Calculated properties

gas-phase abstraction reaction of VCl4 with CH3 to give VCl3 and CH3Cl
functional: ωB97M-V//ωB97X-D3(BJ)
remark: this method missed its lab check on transition metals' reaction enthalpies
reaction enthalpy at 298 K: -86.7 kJ/mol
Gibbs energy of reaction at 100 °C and 1 bar: -93.7 kJ/mol
Gibbs energy of reaction at 200 °C and 1 bar: -95.0 kJ/mol
Gibbs energy of reaction at 300 °C and 1 bar: -95.9 kJ/mol
Gibbs energy of reaction at 400 °C and 1 bar: -96.7 kJ/mol

gas-phase proton-transfer reaction WH2(CH3)4 + H2 → WH3(CH3)3 + CH4
functional: PBE0-D3(BJ)//ωB97X-D3(BJ)
remark: the same calculation in ωB97M-V missed its lab check on transition metals' reaction enthalpies
reaction enthalpy at 298 K: -76.1 kJ/mol

gas-phase ligand exchange Rh(acac)(cod) + AlI3 → Rh(cod)I + Al(acac)I2, acac: acetylacetonate, cod: 1,5-cyclooctadiene
functional: r²SCAN-D4//ωB97X-D3(BJ)
remark: not checked against measurements
reaction enthalpy at 298 K: -108.2 kJ/mol

the gas-phase ligand exchange Al(C2H5)(CH3)Cl + Zn(C2H5)2 → Al(C2H5)2Cl + Zn(C2H5)(CH3)
functional: CCSD(T)//ωB97X-D3(BJ)
remark: not checked against measurements
reaction enthalpy at 298 K: -0.9 kJ/mol

the gas-phase oxidative addition Rh(acac) + SiHCl3 → RhH(SiCl3)(acac), acac: acetylacetonate
functional: ωB97M-V//ωB97X-D3(BJ)
remark: this method missed its lab check on transition metals' reaction enthalpies; a ground state's spin is unsure; the bond is only partly broken in the product
reaction enthalpy at 298 K: -191.6 kJ/mol
Gibbs energy of reaction at 100 °C and 1 bar: -120.2 kJ/mol
Gibbs energy of reaction at 200 °C and 1 bar: -100.2 kJ/mol
Gibbs energy of reaction at 300 °C and 1 bar: -80.3 kJ/mol
Gibbs energy of reaction at 400 °C and 1 bar: -60.5 kJ/mol

gas-phase addition Mo((CH3)3CN)2(N(CH3)2)2 + BH3 → MoH(BH2NC(CH3)3)((CH3)3CN)(N(CH3)2)2
functional: r²SCAN-D4//ωB97X-D3(BJ)
remark: not checked against measurements; a species has a lower, rearranged form
reaction enthalpy at 298 K: -93.3 kJ/mol

gas-phase oxidative addition CuCp + SiH4 → CuH(SiH3)Cp
functional: PW6B95-D3(BJ)//ωB97X-D3(BJ)
remark: the same calculation in ωB97M-V missed its lab check on transition metals' reaction enthalpies; a species has a lower, rearranged form; a species is a high-lying triplet, not what would really form
reaction enthalpy at 298 K: 166.7 kJ/mol

O-atom transfer Pt(CH2CHCH2)2(g) + N2O(g) → PtO(CH2CHCH2)2(g) + N2(g)
functional: ωB97M-V//ωB97X-D3(BJ)
remark: this method missed its lab check on transition metals' reaction enthalpies; a species has a lower, rearranged form
reaction enthalpy at 298 K: 15.2 kJ/mol
Gibbs energy of reaction at 100 °C and 1 bar: 7.9 kJ/mol
Gibbs energy of reaction at 200 °C and 1 bar: 6.4 kJ/mol
Gibbs energy of reaction at 300 °C and 1 bar: 4.9 kJ/mol
Gibbs energy of reaction at 400 °C and 1 bar: 3.5 kJ/mol

the gas-phase ligand exchange IrF6 + Al(N(CH3)2)3 → Ir(N(CH3)2)F5 + Al(N(CH3)2)2F
functional: ωB97M-V//ωB97X-D3(BJ)
remark: not checked against measurements; spin-contaminated; strong spin-orbit coupling is left out
reaction enthalpy at 298 K: -294.5 kJ/mol
Gibbs energy of reaction at 100 °C and 1 bar: -307.9 kJ/mol
Gibbs energy of reaction at 200 °C and 1 bar: -311.5 kJ/mol
Gibbs energy of reaction at 300 °C and 1 bar: -315.2 kJ/mol
Gibbs energy of reaction at 400 °C and 1 bar: -318.9 kJ/mol

gas-phase abstraction Hf(N(CH3)2)3Cp + CH3 → Hf(CH3NCH2)(N(CH3)2)2Cp + CH4
functional: ωB97M-V//ωB97X-D3(BJ)
remark: this method missed its lab check on transition metals' reaction enthalpies
reaction enthalpy at 298 K: -72.5 kJ/mol
Gibbs energy of reaction at 100 °C and 1 bar: -67.1 kJ/mol
Gibbs energy of reaction at 200 °C and 1 bar: -66.1 kJ/mol
Gibbs energy of reaction at 300 °C and 1 bar: -65.0 kJ/mol
Gibbs energy of reaction at 400 °C and 1 bar: -63.9 kJ/mol

gas-phase oxidative addition of HBr to Co(CO)3 to form CoHBr(CO)3
functional: CCSD(T)//ωB97X-D3(BJ)
remark: the same calculation in ωB97M-V missed its lab check on transition metals' reaction enthalpies; a large T1 diagnostic; the path may end in a higher isomer of the product
reaction enthalpy at 298 K: -102.3 kJ/mol

vapor-phase protonolysis of Mo(N(CH3)2)4 with N2H4, yielding Mo(N(CH3)2)3(NH2NH) + HN(CH3)2
functional: r²SCAN-D4//ωB97X-D3(BJ)
remark: the same calculation in ωB97M-V missed its lab check on transition metals' reaction enthalpies
reaction enthalpy at 298 K: 0.6 kJ/mol

metathesis reaction RhF6 + SiCl4 → RhClF5 + SiCl3F in the gas phase
functional: ωB97M-V//ωB97X-D3(BJ)
remark: not checked against measurements
reaction enthalpy at 298 K: -104.7 kJ/mol
Gibbs energy of reaction at 100 °C and 1 bar: -119.3 kJ/mol
Gibbs energy of reaction at 200 °C and 1 bar: -123.1 kJ/mol
Gibbs energy of reaction at 300 °C and 1 bar: -126.9 kJ/mol
Gibbs energy of reaction at 400 °C and 1 bar: -130.6 kJ/mol

gas-phase oxidative addition of PH3 to Rh(CH2CHCH2)(CO)2 to form RhH(CH2CHCH2)(PH2)(CO)2
functional: PBE0-D3(BJ)//ωB97X-D3(BJ)
remark: the same calculation in ωB97M-V missed its lab check on transition metals' reaction enthalpies; a species has a lower, rearranged form
reaction enthalpy at 298 K: 17.6 kJ/mol

gas-phase proton-transfer reaction NbCl4F + HF → NbCl3F2 + HCl
functional: ωB97M-V//ωB97X-D3(BJ)
remark: this method missed its lab check on transition metals' reaction enthalpies
reaction enthalpy at 298 K: -37.5 kJ/mol
Gibbs energy of reaction at 100 °C and 1 bar: -36.8 kJ/mol
Gibbs energy of reaction at 200 °C and 1 bar: -36.6 kJ/mol
Gibbs energy of reaction at 300 °C and 1 bar: -36.5 kJ/mol
Gibbs energy of reaction at 400 °C and 1 bar: -36.3 kJ/mol

gas-phase abstraction Si(CH3)3(N(CH3)2) + Cl → Si(CH2)(CH3)2(N(CH3)2) + HCl
functional: r²SCAN-D4//ωB97X-D3(BJ)
reaction enthalpy at 298 K: -24.8 kJ/mol